Computed values

| Crystal | System | Method | Remark | Result |
|---|---|---|---|---|
| bare (112̄0) face of 4H-SiC | etch step SF6(g) → 4 F (each on 1 Si) + SF2 (on 1 C) (SF6 breaking its S-F bond), 1.07 nm² cell | transition-state theory on HSE06-D3(BJ)//r2SCAN+rVV10 | not checked against measurements; a spin crossing wasn't calculated | log10 r (r in s⁻¹ per free site) from the gas phase at 1 Torr, 25 °C -0.3; log10 r (r in s⁻¹ per free site) from the gas phase at 1 Torr, 250 °C 1.1; log10 r (r in s⁻¹ per free site) from the gas phase at 1 Torr, 600 °C 2.1; lg(k/s⁻¹) at 25 °C, reactant already adsorbed 5.5; lg(k/s⁻¹) at 250 °C, reactant already adsorbed 8.6; lg(k/s⁻¹) at 600 °C, reactant already adsorbed 10.3 |
| amorphous multicomponent oxide with In, Ga and Zn cations in a mole ratio of 3:1:2 | Ga atom (neighbours O at 1.85, 1.86 and 1.88 Å; nearest metal Ga at 3.09 Å; 1.72 Å from the defect) with the most spin in its sphere at an O vacancy with one H 2.2 Å away (charge 0; as H on metal; the missing O was bonded to 2 In and 1 Ga; the metals nearest to the vacant site are Ga at 1.7 Å, In at 2.0 Å, In at 2.4 Å, Ga at 3.4 Å and Zn at 3.5 Å) | r²SCAN | a learned potential made the glass; this form is never the stable one in HSE06 | s-like net spin within the atom's PAW radius 0.117 electrons; spin-up minus spin-down p occupancy of the atom's PAW sphere 0.112 electrons; spin-up minus spin-down d occupation in the atom's PAW sphere 0.004 electrons |
| gas-phase reaction Zr(NMe2)3(OAc) → Zr(NMe2)3 + OAc | - | CCSD(T)//PBE0-D3(BJ) | not checked against measurements; the program warned about an electronic state | bond-breaking enthalpy at 298 K 552.9 kJ/mol |
| first transition state in the aqueous cleavage of the Ge-Ge bond of Ge(OGeH3)2(GeH3)-GeH3 (a cluster model of germanium under its native oxide) by HF | 3 further explicit waters, etchant at 1 mol/L, associative path; at this point: Ge-F forms and 2 H transfers | ωB97M-V/SMD//B3LYP-D4 | - | WBI of the Ge–Ge bond to the leaving group 0.92; q_IAO(central Ge) 0.92 e; q_IAO(leaving Ge) 0.25 e; WBI(Ge–F, forming) 0.23 |